First-principles data

Formula & Symmetry & Case & measured & Method & Result \\
\hline
silicon (Si) & C2/m, no. 12 & substitutional aluminum atom (site 1 of 4), Al doping level: 2.08% & undoped Si (diamond structure, Fd-3m): band gap 1.12 eV & r2SCAN+rVV10 & computed widest gap near the Fermi level 0.376 eV; computed gap between filled and empty levels 0.000 eV \\
InNb$_{2}$ & I4/mmm, no. 139 & neutral indium vacancy defect, 27-atom simulation cell, Nb-rich chemical potentials & - & r2SCAN & defect formation energy 3.21 eV \\